Computed values

At the DFT (LDA) level, tetragonal (P42/nmc) Hf0.5Zr0.5O2 with La on 12.5% of the cation sites and compensating vacancies on 3.12% of the O sites (clamped to the polar phase's (111) plane at -2% biaxial strain, in its own lowest orientation, one quasi-random Hf14Zr14La4O62 cell) (remark: the same calculation in r2SCAN+rVV10 missed its lab check; the tetragonal cell is distorted, and is tetragonal only on average) shows an energy relative to the antipolar Pbca film of -49.8 meV per formula unit.

At the r2SCAN with semicore states level, an O atom (bonded to 1 Ga and 3 Zn at 1.90 to 2.25 Å) in a-InGaZnO (In:Ga:Zn = 1:1:4) (defect-free, melt-quenched sample 5) (remark: such values missed their lab check; a learned potential made the glass; the sign means little, as η is near 1) shows a NQCC C_Q for ¹⁷O of -2.92 MHz.

According to G0W0@ωB97X-D3(BJ)//ωB97X-D3(BJ), gaseous Sn(NEtMe)2 (name: bis(ethylmethylamido)tin) (remark: not checked against measurements) has a binding energy of occupied level 8, counted from the highest, with levels of like energy grouped of 13.7 eV, a binding energy of occupied level 9, counted from the highest, with levels of like energy grouped of 14.4 eV, a binding energy of occupied level 10, counted from the highest, with levels of like energy grouped of 14.5 eV, a binding energy of occupied level 11, counted from the highest, with levels of like energy grouped of 15.4 eV, a binding energy of occupied level 12, counted from the highest, with levels of like energy grouped of 15.9 eV and a binding energy of occupied level 13, counted from the highest, with levels of like energy grouped of 16.6 eV.

According to DFT-r2SCAN, Sc replacing Mg neighboring N replacing O in Mg1 O1 [#225] (lowest formation energy configuration for each q) (remark: the pair may not be bound; the supercell may bias an open shell's anisotropy; not checked against measurements) has a (dE_f/dε_∥)_min over orientations, (001) biaxial strain, tension positive, q = +2, E_F = E_VBM of -151 meV/%, an upper bound over defect orientations of the formation energy change per unit tensile biaxial strain in the (001) plane, charge +2, Fermi level at VBM of -151 meV/%, a rate of change of the formation energy with uniaxial-stress tensile strain along [110], q = +2, Fermi energy at the valence band edge, lowest value over orientations of -72 meV/% and a maximum strain derivative of the defect formation energy over orientations, uniaxial tension along [110], charge state +2, Fermi level at the VBM of -72 meV/%.

At the rev-vdW-DF2 level, the reaction Zr(C2H4)F3* → ZrF3* + C2H4* on Al-terminated D0₂₃-ZrAl3(110) (remark: this method puts whole depositions too far uphill) shows a ΔE_rxn (species adsorbed separately) of 0.58 eV.

At the PBEsol on HSE06 geometries level, a Fe substitutional in C [#227] (charge +1, spin 1/2, about D2d symmetry, nucleus: C with 4 C at 1.51 to 1.55 Å, 2.56 Å from the atom with the most spin, mean of 8 alike) (remark: not a gapped ground state in this method) shows a ¹³C Fermi contact term a of 5.75 MHz, an axial component b of the carbon-13 hyperfine tensor (A∥ = a + 2b) of 1.26 MHz and a net spin within the atom's Voronoi cell of 0.006 electrons.

According to PBEsol ΔSCF on r2SCAN+rVV10 geometries, a Ta atom (bonded to 5 F, and to Co and Si of the surface) of intact adsorbed TaF5 on bare CoSi2(111), ending in a Si-Co-Si trilayer (coverage 0.91 per nm²) (remark: not checked against measurements; partly dissociated, with a bond stretched by over 18%; less sure for a transition metal in a compound) has a XPS chemical shift of Ta 4f7/2 vs. Ta bonded to 5 F in TaF5(g) (adsorbate-free surface work function added) of -4.90 eV.

According to ωB97M-V//ωB97X-D3(BJ), gaseous PMe2(NiPr2) (name: (diisopropylamino)dimethylphosphine) has a N 2p character of the orbital vacated on vertical ionization of 69 %, a C 2p character of the orbital vacated on vertical ionization of 21 %, a C 2s character of the orbital vacated on vertical ionization of 4 % and a hole-orbital RMS radius (vertical ionisation) of 1.7 angstrom.

At the DFT-HSE06 level, Hf replacing Al neighboring F replacing O in α-Al2O3 [#167] (charge +1, spin 1/2, about C1 symmetry, nucleus: O with 4 Al at 1.88 to 2.04 Å, 3.03 Å from the atom with the most spin) shows a p contribution to the site's PAW-sphere spin magnetisation of 0.011 electrons.

At the DFT-r2SCAN level, a Ga atom (bonded to 4 O; 2.42 Å from the defect) at interstitial H (charge +1; as a hydroxyl; nearest metals Ga at 2.4 Å, Ga at 2.5 Å, Ga at 2.6 Å, In at 2.8 Å and Ga at 2.8 Å) in In-Ga-O in the amorphous phase (In:Ga at. ratio 1:5) (remark: not checked against measurements; a learned potential made the glass; without the cell's charged background, about 0.2 eV higher per unit of positive charge; with the core hole its sign may differ) shows an initial-state chemical shift of the Ga 1s binding energy from its mean in the defect-free film of 0.33 eV and an initial-state Ga 1s core-level binding energy shift relative to the same atom in the defect-free structure of 0.31 eV.

According to r2SCAN with HSE06 band edges, Au replacing B in Al7 B1 N8 [#8] (ordered alloy) has a lower end of the stable charge-state range of -2 e.

At the r2SCAN+rVV10 with HSE06 band edges level, Bi on Se's site in GeAsSe [Pnna] (remark: spin-orbit coupling matters here, and is left out; this method missed its lab check) shows an E(+/0) - E_VBM of 0.71 eV, an E_CBM - E(+/0) of 1.56 eV, an E(0/-) - E_VBM of 1.47 eV and an E_CBM - E(0/-) of 0.80 eV.

At the r2SCAN+rVV10 level, the band of the antisymmetric Si-F stretch of F bonded to Si (the higher in wavenumber of 2 such; one mode per cell) at the reacting site before the step F* + SiF3* → SiF4 (earlier: SiF4 dissociates at its bond to F) on bare Ir(111) (1.0 nm² cell) shows an average length of the stretching bonds of 1.584 angstrom and a longitudinal interatomic force constant (Cartesian IFC) of the bond of 30.6 eV/Å².

At the PBE0-D3(BJ) on r2SCAN+rVV10 geometries level, the reaction Si-Si + CH3OH → Si-OCH3 + H-Si of one molecule with one Si-Si bond in amorphous Si40C44H60 (SiC:H, [H] = 42 at.%) (d(Si–Si) = 2.39 Å, site selected for a low-lying TS, attacked Si (2 C + 2 Si), leaving Si (1 H + 2 C + 1 Si, at 98°, 116° and 116° to the bond)) (remark: the glass is a bond-switching model) shows a calculated Γ-point band gap of the cell before the molecule is introduced of 4.35 eV, a calculated zone-centre energy gap of the cell before the neighbouring molecule reacts of 4.28 eV, a calculated band gap E_g at Γ for the transition structure of 3.92 eV and a calculated supercell band gap at Γ in the product state of 4.28 eV.

According to DD-r2SCAN + one-dimensional multiphonon theory with HSE06 coupling, interstitial H neighboring C replacing O in ordered Hf0.5Zr0.5O2 [#7] (on the O sublattice with 2 Hf and 1 Zr neighbours, average bond length 2.11 Å, total magnetization 1 μB for q = 0 and 0 μB for q = -1, in a metastable structure at q = -1) (remark: one charge is never the lowest (negative U); the host also self-traps holes; from an extrapolated curve; other routes probably dominate; depends on where the coupling is taken; such values missed their lab check badly, and real capture can be far faster) has a direct multiphonon-emission cross section for valence-band hole capture at 300 K, q = -1 of 1.2e-22 cm².

At the DFT-PBEsol level, Si2 Ti1 [#70] (C54 structure, axes b < a < c, uniaxial compression along [100], other stresses relaxed) (remark: past the first instability in r2SCAN) shows a true stress in compression at 12% strain of 63.5 GPa, a true stress in compression at 14% strain of 76.4 GPa and a true stress in compression at 14.5% strain of 76.8 GPa.

At the rev-vdW-DF2 level, RuCp2 adsorbed on TiN(111), with a full layer of F in the places of the next N (molecularly adsorbed at 1.08 per nm²) (remark: not checked against measurements; an idealized termination) shows an adsorption energy E_ads (negative = exothermic) of -0.37 eV.

At the PBEsol on r2SCAN geometries level, Rh diffusion via vacancies in N1 V1 [#187] (substitutional on the N site, paired with V_N) (remark: the same calculation in r2SCAN missed its lab check; may not be converged with the cell's size; an upper bound) shows an activation energy of diffusion at a fixed vacancy concentration of 2.39 eV.

According to DD-r2SCAN, vanadium replacing Al in rhombohedral LaAlO3 [#167] (lowest formation energy configuration for each q) (remark: rough, as the host's stress is far from linear; the supercell may bias an open shell's anisotropy; not checked against measurements) has a biaxial strain coefficient of the formation energy ((001) plane, tensile strain positive) in charge state +1, Fermi energy at the valence-band maximum of -73 meV/%, a rate of change of the formation energy with uniaxial-stress tensile strain along [100], q = +1, Fermi energy at the valence band edge, lowest value over orientations of -21 meV/% and a maximum strain derivative of the defect formation energy over orientations, uniaxial tension along [100], charge state +1, Fermi level at the VBM of -14 meV/%.

At the LAK on r2SCAN geometries level, a Zn atom (bonded to 4 O; 2.90 Å from the defect) at interstitial H (charge +1; as a hydroxyl; nearest metals Zn at 2.4 Å, Zn at 2.6 Å, Zn at 2.6 Å, Zn at 2.8 Å and Zn at 2.9 Å) in amorphous In-Zn oxide (In:Zn = 1:5) (remark: such values missed their lab check; a learned potential made the glass; includes a lasting rearrangement of the glass) shows a C_Q(⁶⁷Zn) of 35.7 MHz.

At the PBEsol on rescaled r2SCAN geometries level, N at a vacancy trap on the Ni sublattice of Al3 Ni2 [#164] (relative to the defect-free crystal, N adjacent to 4 Al, NH3 as N source and H2 as by-product, pure Ni as reservoir for the removed Ni) (remark: not checked against measurements) shows a solution energy E_sol excluding zero-point energy of 2.72 eV and a heat of solution with the ZPE correction calculated in r2SCAN of 2.30 eV.

At the binary-encounter-Bethe (BEB) theory on G0W0 levels//ωB97X-D3(BJ) level, gaseous RhF3 (name: rhodium trifluoride) (remark: not checked against measurements) shows a maximum total electron-impact ionization cross section of 8.65 Å² and an E(σ_max) for electron-impact ionization of 108 eV.

At the DFT-r2SCAN level, Sn replacing S in ordered ZnSe0.25S0.75 [#215] (ordered alloy) shows a Bader charge of the Sn atom in charge state +4 of 1.04 e, a Bader charge of the Sn atom in charge state +2 of 0.34 e, a Bader charge of the Sn atom in charge state 0 of -0.13 e, a Bader charge of the Sn atom in charge state -1 of -0.27 e and a Bader charge of the Sn atom in charge state -2 of -0.35 e.

According to rev-vdW-DF2, Mg_4 on fully CH3-terminated Si(111) (one CH3 on each top Si atom) (adsorption only, no surface reaction) (remark: the same calculation in r2SCAN+rVV10 missed its lab check) has an energy difference between heaped or upright and flat-lying structures (former minus latter) of -0.37 eV.